Calculated properties

The (011) facet of TaMn$_{2}$B$_{4}$ [Immm] (terminated by a half-occupied layer of Ta over Mn) was studied in r2SCAN meta-GGA, where its work function equals 4.1 eV.